Simulation summary

Crystal, Symmetry, System, Functional, Remark, Result
Si2CGe, "P-4m2, #115", -, GGA-PBE, -, DOS within ~0.4 eV of E_F 0.202 states/eV per atom
PbGeSi6C6Sn2, Pm, -, GGA-PBE, -, DOS within ~0.4 eV of E_F 0.161 states/eV per atom
Si-II, -, "neutral H interstitial, 32-atom supercell", GFN1-xTB (tight binding), "doubtful: the k-mesh, or the interpolation on it, may be too coarse", DOS within ~0.4 eV of E_F 0.517 states/eV per atom
GeSi3C3Sn, "P3m1, #156", -, GGA-PBE, -, DOS within ~0.4 eV of E_F 0.119 states/eV per atom
TiN, "I4/mmm, #139", biaxially strained by +0.75% in the (001) plane, r²SCAN, -, DOS within ~0.4 eV of E_F 0.412 states/eV per atom
ReWS2Se2, "P-6m2, #187", -, PBE+D3(BJ), -, DOS within ~0.4 eV of E_F 0.374 states/eV per atom
IrCuAl2, "Cmme, #67", -, optB86b-vdW, -, DOS within ~0.4 eV of E_F 0.077 states/eV per atom
HfMoN2, "P-6m2, #187", "Zr on the Hf site, with 25% zirconium", r²SCAN, -, DOS within ~0.4 eV of E_F 0.256 states/eV per atom
TaWCN, Cm, -, WC, -, DOS within ~0.4 eV of E_F 0.108 states/eV per atom; ΔE_mix vs. Pmm2 TaWN2 and Pmm2 TaWC2 -179.2 meV per atom
Pt8In2As, "P4/mmm, #123", "Pb on the In site, on 1 of 8 sublattice sites", GGA-PBEsol, -, DOS within ~0.4 eV of E_F 0.436 states/eV per atom
K2RuMoO6, "P4/mmm, #123", "In on the Ru site, on 1 of 4 sublattice sites", GGA-PBE, -, DOS within ~0.4 eV of E_F 0.371 states/eV per atom
Y2Ni8GaAl, "Cmmm, #65", "neutral C interstitial, 36-atom supercell", GGA-PBE, -, DOS within ~0.4 eV of E_F 0.645 states/eV per atom
PdSe2, "Pbca, #61", "neutral Se on the Pd site, 24-atom supercell", optB88-vdW, -, DOS within ~0.4 eV of E_F 0.526 states/eV per atom
LaRh3B2, "P6/mmm, #191", -, SCAN, -, DOS within ~0.4 eV of E_F 0.401 states/eV per atom
Ti8V2C3N3, "P3m1, #156", -, GGA-PBE, -, DOS within ~0.4 eV of E_F 0.650 states/eV per atom
Ti5NbN6, "P-3m1, #164", "C on the N site (site 2 of 3), with 16.7% carbon", rev-vdW-DF2, -, DOS within ~0.4 eV of E_F 0.396 states/eV per atom